First-principles data

r²SCAN+U gives F24Fe3Pb8 in P-1 an elastic stiffness constant C11 of 78.7 GPa, an elastic stiffness constant C12 of 43.3 GPa, an elastic stiffness constant C13 of 38.0 GPa, an elastic stiffness constant C22 of 88.9 GPa, an elastic stiffness constant C23 of 34.4 GPa and an elastic stiffness constant C33 of 76.0 GPa.